Computed values

Compound; Space group; Theory; Intensity reflection coefficient at 450 nm [%]; Intensity reflection coefficient at 550 nm [%]; Intensity reflection coefficient at 633 nm [%]; Intensity reflection coefficient at 650 nm [%]
Y3Rh8Zn; R3m; r2SCAN; 60; 68; 68; 68
Mg4ZnSn; R-3m; r2SCAN; 63; 44; 28; 26
Li3Sr2HgSb4; P-4m2; r2SCAN+rVV10; 44; 34; 32; 33
Zr2MoGe6; C222; r2SCAN; 56; 57; 55; 55
Sc4MgSnC2; P-6m2; r2SCAN; 39; 49; 52; 52
FePd5Zn4; P4/mmm; r2SCAN; 49; 57; 65; 66
Ru2Zn3Sn2; Pnma; r2SCAN; 44; 44; 42; 42
lanthanum nickel dicarbide; Cc; r2SCAN; 40; 42; 43; 43
Ti3Ga2N; P4132; r2SCAN; 47; 51; 46; 46
Mg2AgAu3; P4/mmm; r2SCAN; 81; 85; 85; 85
K2TlTeS; P21/m; r2SCAN+rVV10; 21; 19; 16; 17
Ca3Pd8In; R3m; r2SCAN; 55; 56; 62; 63
Hf3Se; Cmcm; r2SCAN; 49; 55; 56; 57
Li2AgSn; Fm-3m; r2SCAN; 73; 47; 50; 52
NiSi2; Cmce; r2SCAN; 49; 47; 48; 49
La4Bi2PTe; P2/m; r2SCAN+rVV10; 37; 35; 32; 32
Zn17In2; R-3m; r2SCAN; 88; 88; 86; 86
Sc4Co3Ga; P4/mmm; r2SCAN; 45; 43; 40; 40
Sr2InGa3Al4; P-4m2; r2SCAN; 64; 58; 58; 57
Pd3ZnSb8; R-3; r2SCAN; 64; 62; 61; 60
BaIn2Sn2; I4/mmm; r2SCAN; 61; 58; 58; 58
orthorhombic ruthenium diboride; -; r2SCAN; 35; 46; 48; 49
Ag2Au9Zn4; P-3m1; r2SCAN; 72; 84; 84; 84
Ti3MnIr2; P4/mmm; r2SCAN; 55; 57; 57; 57
Nb2Au2Al; Cmmm; r2SCAN; 51; 56; 52; 53
CaSc5Bi6; C2/m; r2SCAN+rVV10; 46; 45; 44; 44
Zr6N5; C2/m; r2SCAN; 65; 69; 70; 69
MgSi; Pnma; r2SCAN; 58; 55; 51; 51
Sc2PBr2; P-3m1; r2SCAN+rVV10; 19; 24; 22; 22
Y2RuAg; Fm-3m; r2SCAN; 47; 51; 56; 57
YMg2; Pnma; r2SCAN; 57; 57; 57; 58
Sr2MgGa; Fm-3m; r2SCAN; 66; 65; 61; 61